Crystal, Symmetry, System, Theory, Remark, Result
YAlCO, "P6_3mc, No. 186", "(11-20) surface, outermost layer YAlCO, subsurface YAlCO", r²SCAN, -, azimuthally averaged tensile surface stress -0.3 N/m
CaFe2O4-type strontium scandate, -, "Sc vacancy defect, site 4c at 0.07 0.25 0.39", r2SCAN with HSE06 band edges, further charges may be stable, triple acceptor level (2-/3-) above E_v 1.97 eV; triple acceptor level (2-/3-) below E_c 3.18 eV
Ba2SrIrO6, C2/m, "(001) surface, ending in half a plane of Sr over O", r²SCAN, -, site-projected magnetic moment of the outermost Ir atoms 1.08 Bohr magnetons
TmNiGa4, "Cmcm, No. 63", "(010) surface, outermost layer half a layer of Ga, subsurface Ga", r²SCAN, -, "Ga surface-atom displacement along the outward normal, referenced to the slab center -0.18 Å"
LaRhAs, "I4_1md, No. 109", "(101) surface, outermost layer La, subsurface Rh", r²SCAN, -, vacuum work function 2.6 eV
tungstenite (tungsten disulphide), "P6_3/mmc, No. 194", Nb dopant on a W site neighboring a H interstitial defect, HSE, -, "binding energy of the complex (Nb_W⁻ + H_i⁺ ⇌ (Nb_W-H_i)⁰, energy cost of separating the pair) 0.80 eV"
Y2Au2In, "P4/mbm, No. 127", "(110) surface, outermost layer 2 In, subsurface Y and, on the other side, outermost layer Y, subsurface Au", r²SCAN, -, "averaged surface energy E_surf 1.27 J/m²; average of the principal surface stresses (mean of both faces, tension positive) 0.7 N/m"
Au2AgAl, "P4/mmm, No. 123", "(102) surface, outermost layer Au, subsurface AgAl", r²SCAN, -, vacuum work function 4.8 eV
Pt7Zn12, Pbam, "(110) surface, ending in Zn over Pt, half a plane of Zn, Pt, Zn, Pt, Zn, half a plane of Zn, PtZn2 and Zn", r²SCAN, -, azimuthally averaged tensile surface stress 0.3 N/m
MgZn3S4, P-43m, S vacancy, DD-RSH-CAM, -, transition level (2+/0) above E_v 2.30 eV; transition level (2+/0) below E_c 2.07 eV; acceptor level (0/-) above E_v 3.85 eV; acceptor level (0/-) below E_c 0.52 eV; double acceptor level (-/2-) above E_v 4.18 eV; double acceptor level (-/2-) below E_c 0.18 eV
bixbyite indium(III) oxide, -, N dopant on an O site neighboring an O vacancy defect, r²SCAN, the host may rearrange around N_O–v_O(+4), metastable transition level (5+/4+) above E_v -0.44 eV; metastable transition level (4+/3+) above E_v 0.15 eV
zincblende zinc telluride, -, "interstitial vanadium diffusion, +2 charge state, unpaired electrons: 3", r²SCAN, "The search reached its limit of time before it had tried every likely hop, so a lower path is likelier than usual; this method missed its lab check", ΔE_m for three-dimensional migration 1.41 eV
hafnium pyrovanadate, "Pa-3, No. 205", H interstitial defect, r2SCAN with HSE06 band edges, -, donor level (+/0) above E_v 3.34 eV; donor level (+/0) below E_c 0.80 eV
Sr2AlGeP, "P2_1/m, No. 11", B dopant on a Ge site, r2SCAN+rVV10 with HSE06 band edges, -, number of singly occupied orbitals in the 0 charge state 1; number of singly occupied orbitals in the -1 charge state 0.00
In2Se2S, "I4_1md, No. 109", S on the In site, HSE, "From another starting structure this defect rearranged the whole cell, so a lower form exists, its energies are upper limits, and its levels may be wrong", donor level (+/0) above E_v 0.66 eV; donor level (+/0) below E_c 1.69 eV; acceptor level (0/-) above E_v 1.01 eV; acceptor level (0/-) below E_c 1.34 eV
zincblende zinc sulphide, "F-43m, No. 216", "Mo_i migration, +3 charge state, unpaired electrons: 3", HSE, -, ΔE_m for 3D migration 1.41 eV
chalcopyrite cadmium silicon arsenide, -, "Cd on the As site, in the growth that favours it most", r2SCAN with HSE06 band edges, -, "defect formation energy ΔH_D,q (q = +2, E_F = E_V) 1.29 eV; defect formation energy ΔH_D,q (q = +1, E_F = E_V) 1.05 eV; defect formation energy ΔH_D,q (q = 0, E_F = E_V) 1.96 eV; defect formation energy ΔH_D,q (q = -1, E_F = E_V) 3.04 eV; defect formation energy ΔH_D,q (q = -2, E_F = E_V) 4.84 eV"
HfZrO4, Pc, "W on Hf's site next to Y on Zr's site, an ordered alloy", HSE, some electrons of W_Hf–Y_Zr(-5) may be the host's own; some electrons of W_Hf(-4) may be the host's own, "binding energy of the complex (W_Hf⁴⁻ + Y_Zr⁻ ⇌ (W_Hf-Y_Zr)⁵⁻, energy cost of separating the pair) -0.35 eV"
β-germanium(IV) nitride, -, N interstitial, HSE, further charges may be stable, transition level (-/3-) above E_v 3.06 eV; transition level (-/3-) below E_c 0.65 eV
ordered SrSn0.5Ge0.5, "P2_1/m, No. 11", "(10-1) surface, outermost layer 2 Sr, subsurface SnGe", r²SCAN, -, "Sr surface-atom displacement along the outward normal, referenced to the slab center -0.07 Å"
wurtzite gallium(III) nitride, "P6_3mc, No. 186", Be dopant on a Ga site neighboring a Ge dopant on a Ga site, r²SCAN, -, "binding energy of the complex (Be_Ga⁻ + Ge_Ga⁺ ⇌ (Be_Ga-Ge_Ga)⁰, energy cost of separating the pair) 0.49 eV"
SrGa2S4, Fddd, "(010) surface, ending in S over Ga, from the bulk band edges", HSE, -, CBM depth below vacuum 3.3 eV
MgO, Fm-3m, C on O's site, HSE, -, acceptor level (0/-) above E_v 3.75 eV; acceptor level (0/-) below E_c 2.79 eV; double acceptor level (-/2-) above E_v 4.91 eV; double acceptor level (-/2-) below E_c 1.63 eV
ordered Sn0.75Ge0.25O2, "Immm, No. 71", "F dopant on an O site, site 8m at 0.27 0 0.19, in the growth that favours it most", r2SCAN with HSE06 band edges, -, "defect formation energy ΔH_D,q (q = +1, E_F = E_V) -2.46 eV; defect formation energy ΔH_D,q (q = 0, E_F = E_V) 0.39 eV"
rhombohedral LAO, "R-3c, No. 167", Cr dopant on an Al site, r2SCAN with HSE06 band edges, -, triple donor level (3+/2+) above E_v 0.60 eV; triple donor level (3+/2+) below E_c 4.71 eV; double donor level (2+/+) above E_v 1.11 eV; double donor level (2+/+) below E_c 4.20 eV; donor level (+/0) above E_v 1.82 eV; donor level (+/0) below E_c 3.49 eV
orthorhombic copper cadmium germanium sulfide, -, "N dopant on a S site, site 2a at 0 0.7 0.35", DD-RSH-CAM, further charges may be stable, acceptor level (0/-) above E_v 1.38 eV; acceptor level (0/-) below E_c 0.85 eV
α-Al2O3, R-3c, C on Al's site next to Si on Al's site, PBE0, C_Al–Si_Al(-2) has rearranged away from the named sites; the host may rearrange around C_Al–Si_Al(-2), double acceptor level (-/2-) above E_v 6.12 eV
SbAsSe3, "Pnma, No. 62", "Se vacancy defect, site 4c at 0.5 0.25 0.12", r2SCAN+rVV10 with HSE06 band edges, -, ZPL of the conduction-band-to-defect transition (initial charge state -1) 0.70 eV; structural relaxation energy after a defect of charge -1 captures an electron 0.88 eV; mean energy of the phonons coupled to electron capture by a center of charge -1 6 meV; lower-bound estimate of the Huang–Rhys parameter S for electron trapping in charge state -1 135.4; classical barrier for nonradiative electron capture in the -1 charge state 0.01 eV
BiTaS4, "C2/m, No. 12", -, r2SCAN+rVV10, -, energy cost of exfoliation per unit area (ΔE_exf) 17.6 meV/Å²; exfoliation energy per atom 72 meV per atom; interlayer binding energy for an energetically more favourable stacking 18.2 meV/Å²; work function of the layer 5.77 eV; monolayer thickness between outermost atomic centers 2.93 Å
NH4CsF2, "Pnma, No. 62", "H interstitial, in equilibrium with the phases into which the crystal would decompose", r2SCAN with HSE06 band edges, -, ΔH_f (E_F = E_VBM + E_g/2) -0.13 eV
KNdS2, "R-3m, No. 166", Co dopant on a Nd site, HSE, 4f levels left out, double acceptor level (-/2-) above E_v 2.75 eV; double acceptor level (-/2-) below E_c 0.38 eV
Ge(TeO3)2, "P2_1/c, No. 14", Al dopant on a Ge site, r2SCAN with HSE06 band edges, -, number of singly occupied orbitals in the +1 charge state 0.00; number of singly occupied orbitals in the 0 charge state 1; number of singly occupied orbitals in the -1 charge state 0.00